Within r2SCAN+rVV10, 18R-SnSe<sub>2</sub> is found to have a free path beyond which half of the heat is carried at 300 K by the Boltzmann equation in r2SCAN of 27.0 nm, a mean lattice thermal conductivity with one isotope of each element at 300 K by the Boltzmann equation in r2SCAN of 6.30 W/(m K), a share of the heat-carrying phonons' scattering that is by four-phonon collisions at 300 K by the Boltzmann equation in r2SCAN of 5.5 % and a rise in the lattice thermal conductivity in r2SCAN with dispersion forces at 300 K with one isotope of each element of 2.2 %.
Bi2Se3 (Pnma) was studied in r2SCAN+rVV10, where its free path beyond which half of the heat is carried at 300 K by the Boltzmann equation in r2SCAN equals 14.6 nm, its mean lattice thermal conductivity with one isotope of each element at 300 K by the Boltzmann equation in r2SCAN equals 0.92 W/(m K), its share of the heat-carrying phonons' scattering that is by four-phonon collisions at 300 K by the Boltzmann equation in r2SCAN equals 7.8 % and its lattice thermal conductivity in its best direction at 300 K by the Boltzmann equation in r2SCAN equals 1.45 W/(m K).
Within r²SCAN, BiIn<sub>2</sub>P (I-42d) is found to have a free path beyond which half of the heat is carried at 300 K by the Boltzmann equation in r2SCAN of 150.7 nm, a share of the heat-carrying phonons' scattering that is by four-phonon collisions at 300 K by the Boltzmann equation in r2SCAN of 20.3 % and a rise in the lattice thermal conductivity in r2SCAN at 300 K with one isotope of each element of 0.07 %.
Within r²SCAN, CaGeO3 (I41/a) is found to have a free path beyond which half of the heat is carried at 300 K by the Boltzmann equation in r2SCAN of 49.3 nm, a mean lattice thermal conductivity with one isotope of each element at 300 K by the Boltzmann equation in r2SCAN of 4.80 W/(m K) and a share of the heat-carrying phonons' scattering that is by four-phonon collisions at 300 K by the Boltzmann equation in r2SCAN of 4.1 %.
In7Te10 (R32) was studied in r2SCAN+rVV10, where its free path beyond which half of the heat is carried at 300 K by the Boltzmann equation in r2SCAN equals 72.5 nm and its share of the heat-carrying phonons' scattering that is by four-phonon collisions at 300 K by the Boltzmann equation in r2SCAN equals 22.9 %.
Within r2SCAN+rVV10, BeCdSn2Sb4 (I-42m) is found to have a free path beyond which half of the heat is carried at 300 K by the Boltzmann equation in r2SCAN of 330.7 nm and a share of the heat-carrying phonons' scattering that is by four-phonon collisions at 300 K by the Boltzmann equation in r2SCAN of 14.0 %.
Ta<sub>3</sub>Ti<sub>5</sub>Ra<sub>3</sub>LiO<sub>21</sub> (Cmc2<sub>1</sub>) was studied in r²SCAN, where its free path beyond which half of the heat is carried at 300 K by the Boltzmann equation in r2SCAN equals 46.8 nm and its share of the heat-carrying phonons' scattering that is by four-phonon collisions at 300 K by the Boltzmann equation in r2SCAN equals 7.0 %.
Within r²SCAN, SrLaZnRuO6 (Pc) is found to have a free path beyond which half of the heat is carried at 300 K by the Boltzmann equation in r2SCAN of 33.1 nm and a share of the heat-carrying phonons' scattering that is by four-phonon collisions at 300 K by the Boltzmann equation in r2SCAN of 7.3 %.